* third transition state in the aqueous cleavage of the Si-Si bond of Si(OH)3-SiH3 (a cluster model of silicon) by HF2⁻ with NH4⁺, 3 further explicit waters, etchant at 1 mol/L, its parts already together, associative path; at this point: Si-F forms and H transfer: B3LYP-D4/C-PCM silicon–silicon separation along the bond to the leaving group 5.711 angstrom, imaginary frequency (absolute value) 197 cm-1, length of the forming Si–F bond 2.263 angstrom, attack angle relative to the bond to the leaving group 56 deg
* AlN(10-10) with NH2 on every surface Al and H on every surface N, one per atom, reaction N-H* + AlMe2Cl → N-AlMeCl* + CH4 (first ligand exchange), 0.93 nm² surface cell: rev-vdW-DF2//r2SCAN+rVV10 (remark: not checked against measurements) energy of adsorption before reaction, with negative values for bound states -1.58 eV, ΔE_rxn from the separated reactants to the separated products -2.42 eV, best-site reaction energy including product desorption, from separated reactants to separated products (best of the sites found) -2.61 eV, pre-desorption reaction energy, from separated reactants to adsorbed products -2.53 eV, desorption energy of the gas-phase product 0.11 eV
* migration of the C atom deeper into Pd at its (111) surface, carbon at 1.7 atoms per nm², moving from its lowest energy minimum at depths up to 2.15 Å to its lowest at depths of 2.15 to 4.3 Å: BEEF-vdW on rescaled rev-vdW-DF2 geometries overall activation barrier Ea (not ZPE-corrected) 1.50 eV
* oxygen vacancy in 3:2:1 amorphous In-Ga-Zn oxide (In:Ga:Zn cation ratio), mean value over the sites: DD-PBE0 (remark: a learned potential made the glass; not checked against measurements; only 14 of 32 sites gave a value; in r2SCAN it would probably ionise first at most sites; a larger cell would probably lower r2SCAN's barrier at most sites) minimum single-hop barrier for vacancy migration, q = 0 1.56 eV
* GaN(0001)-2x2 (N adatoms, otherwise H-covered), reaction CH3* → CH3(g) (desorption of a radical) at a surface N adatom, H* on an Ga next to the site, 1.05 nm² cell: HSE06-D3(BJ)//r2SCAN+rVV10 (remark: not checked against measurements) E_desorption 4.09 eV
* zinc-blende GaAs, Cd substitutional on Ga, chemical potentials referenced to the elemental phases: HSE06 (remark: not checked against measurements) formation energy ΔEf with the Fermi level at the center of the bandgap 1.02 eV, stable charge state q at midgap EF -1 e, formation energy at the VBM for charge state 0 1.48 eV, formation energy at the VBM for charge state -1 1.70 eV
* TiAl3(101) surface in No. 139, outer planes as cut: Al/Al/Al/Ti at depths of 0.0/0.9/1.8/2.6 Å, axes: 3.8 × 3.8 × 8.6 Å: rev-vdW-DF2 (remark: not checked against measurements) surface energy σ (at mid-range chemical potentials) 1.79 J m-2, surface energy σ (Al-poor limit) 1.99 J m-2, surface energy σ (Al-rich limit) 1.59 J m-2
* Si dangling bond (backed by three O) with added F near the interface of SiO2 on Si(001), in the amorphous SiO2, 3.1 Å away from interface 1: r²SCAN (remark: one site in one model; the site was built around H, so may be tight; a lower structure may be missing; not checked against measurements) binding energy (positive if bound) relative to interstitial F 4.3 Å into the amorphous SiO2 (Fermi level at the VBM of Si) 4.24 eV, binding energy (positive if bound) relative to interstitial F 4.3 Å into the amorphous SiO2 (Fermi level at mid-gap of Si) 3.86 eV, binding energy (positive if bound) relative to interstitial F 4.3 Å into the amorphous SiO2 (Fermi level at the CBM of Si) 3.48 eV
* AlSb in F-43m, coherent twin boundary on (111), a rotation twin, under 3% tensile strain along the plane's normal, counting the work against that constant stress: LDA on r2SCAN geometries (remark: not checked against measurements) fault energy per unit area 6.7 mJ/m²
* SiClN(CH3)2 on Ni/Si-terminated NiSi(111): optB88-vdW//rev-vdW-DF2 (remark: the same calculation in rev-vdW-DF2 missed its lab check; the surface itself rearranges) E_form relative to CH4, NH3, SiH4, HCl and H2 gases -0.91 eV
* Si(100)-(2×1) with every dimer capped by one OH and one H, the OH groups aligned on one side of the row, S atom (bonded to 2 Si of the surface) of adsorbed atomic S, at a coverage of 0.85/nm²: r2SCAN on r2SCAN+rVV10 geometries (remark: a bond of the surface opens) ground-state partial charge on S from Bader analysis -1.32 e, Bader charge on core-ionised S, counting the hole's positive charge -0.79 e, number of electrons gained by the adsorbate on core-hole formation from Bader analysis, which overestimates the charge transfer 0.47
* α-Al2O3, pair made of a N substitutional on O and a C substitutional on O, Q = +1, S = 1, ~C1: DD-PBE0 on HSE06 geometries (remark: the ground state is unsure) sum of Al atomic spin populations 0.31 electrons, sum of C atomic spin populations 1.05 electrons, sum of N atomic spin populations 0.37 electrons, sum of O atomic spin populations 0.27 electrons
* Au in No. 225, (111) cleavage through a layer of substitutional Sn on Au sites, 3.39 Sn atoms/nm² (1 per 4 primitive surface cells), charge-neutral supercell, cleaved between atomic layers 2.38 Å apart: RPBE on rescaled r2SCAN geometries (remark: not checked against measurements) Griffith work of fracture after relaxation (both fracture surfaces together) 0.785 J m-2
* low-density amorphous InGaZnO4 (5.24 g/cm³), O atom (bonded to 3 In; 2.74 Å from the defect) at interstitial H (charge -1; as H on metal; nearest metals In at 1.8 Å, In at 1.9 Å, Zn at 2.8 Å, Zn at 3.0 Å and Zn at 3.3 Å): r²SCAN (remark: such values missed their lab check; a learned potential made the glass; usually not the lowest form at this charge; includes a lasting rearrangement of the glass) electric quadrupole coupling constant C_Q of the O-17 nucleus 4.90 MHz, EFG asymmetry parameter η 0.35
* Si(001)-(2×1) with all other surface sites capped by H, reaction Si2H6(g) → Si2H5* + H* (dissociative adsorption) at the two atoms of one dimer (bare Ge and bare Ge), 2.36 nm² surface cell: transition-state theory on RPBE//r2SCAN+rVV10 (remark: r2SCAN+rVV10 missed its lab check on barriers) common logarithm of the barrier-crossing frequency per free site, in s⁻¹, from the gas at 1 Torr and 400 °C -3.6, common logarithm of the barrier-crossing frequency per free site, in s⁻¹, from the gas at 1 Torr and 600 °C -2.3, common logarithm of the barrier-crossing frequency per free site, in s⁻¹, from the gas at 1 Torr and 800 °C -1.4, common logarithm of the barrier-crossing frequency per free site, in s⁻¹, from the gas at 1 Torr and 1000 °C -0.8
* ZrCl4 adsorbed on bare hexagonal La2O3(0001), coverage 0.83 per nm², intact: r2SCAN+rVV10 shortest interfacial Cl-La bond, adsorbate Cl to substrate La 3.17 angstrom, shortest interfacial Zr-O bond, adsorbate Zr to substrate O 1.89 angstrom, maximum change in Zr–Cl bond length upon adsorption 0.252 angstrom
* Pt8Al21 in I41/a: rev-vdW-DF2 maximum phonon frequency without non-analytical term correction (NAC) 401 cm-1, zero-point vibrational energy 0.040 eV atom⁻¹, vibrational entropy S_vib(298 K), per mol f.u. 832.3 J/(mol K)
* cubic GaP, Zr substitutional on Ga, BTE-RTA, T = 300 K, q = +1, n_def = 1e20 cm⁻³, carrier-phonon scattering not included: r2SCAN + T-matrix and Boltzmann transport (remark: this method missed its lab check on dopants that give free carriers; the defect's scattering is probably a little low) frequency at which the cumulative κL reaches 50% of its total 1.5 THz, cutoff phonon mean free path for 50% accumulation of κ_lat 480 nm
* amorphous In-Zn oxide (In:Zn = 1:3), O atom (bonded to 1 In and 3 Zn at 1.97 to 2.07 Å), defect-free, quenched sample 2: r2SCAN with semicore states (remark: such values missed their lab check; a learned potential made the glass) electric quadrupole coupling constant C_Q of the O-17 nucleus -2.65 MHz
* Pb2Bi2Te5 in P-3m1, r2SCAN structure: PBEsol (remark: without dispersion, so weakly bound layers or chains may lie too far apart; its Fermi surface is small, so slight doping could change this greatly; it has a gap, or nearly one, in some functional, so may be no metal) Sharvin conductance per unit area through the (0001) plane 0.0148 ×10¹⁵ S/m², Sharvin conductance per unit area through the (10-10) plane 0.0300 ×10¹⁵ S/m², Sharvin conductance per unit area through the (11-20) plane 0.0303 ×10¹⁵ S/m², Sharvin conductance per unit area through the (10-11) plane 0.0295 ×10¹⁵ S/m²
* elementary step *SiCl2OC(CH3)(CHC(CH3)(O)) → *acac + *SiCl2 over IrSi(011) (Si-terminated, cell with b < a < c), acac: acetylacetonate: harmonic transition-state theory on RPBE//rev-vdW-DF2 log10 of the forward rate constant in s⁻¹ at 200 °C 3.7, log10 of the forward rate constant in s⁻¹ at 300 °C 5.3, log10 of the forward rate constant in s⁻¹ at 400 °C 6.5, 300 °C reverse rate constant per site at unit coverages, log10(k/s⁻¹) 5.0
* interfacial Ag in the Cu(111)/N-TaN(0001) coincidence interface (N-terminated TaN, WC structure type), site of lowest segregation energy, one solute atom per 0.66 nm², near-coincidence match of 4:3 surface cells, in-plane rotation 30°, misfit accommodated by straining TaN -0.6% and -0.6%: r²SCAN (remark: an idealized interface, with no sites tried inside the TaN) minimum Ag-Cu distance from the solute 2.58 angstrom, Bader partial charge of the Ag impurity atom -0.16 e, Voronoi polyhedral volume of the Ag solute atom 12.4 Å^3
* H/4H-SiC(0001) (1 ML, Si on-top sites), gain peak (mostly the Si-H stretch of SiH bonded to three C) in the infrared difference spectrum (after less before, reacting groups only, field normal to the surface, 20 cm-1 line width) of the step Si-H* + MoO2Cl2 → Si-MoO2Cl* + HCl, cell area 1.0 nm²: r2SCAN+rVV10 (remark: not checked against measurements; the product may have lower forms) increase in IIR per cell, reported as one line of the same peak amplitude 22 km/mol
* InAuLi2 in No. 216, cell and coordinates from the r²SCAN meta-GGA: HSE06 + Boltzmann transport with a constant mean free path (remark: not checked against measurements) transverse ordinary magnetoresistance Δρ/ρ0 (three-axis mean, B × mean free path = 100 T·nm) 0.42 %, transverse ordinary magnetoresistance Δρ/ρ0 (three-axis mean, B × mean free path = 1000 T·nm) 17 %, longitudinal orbital MR (three-axis average, field × mean free path = 100 T nm) 0.31 %, longitudinal orbital MR (three-axis average, field × mean free path = 1000 T nm) 9.6 %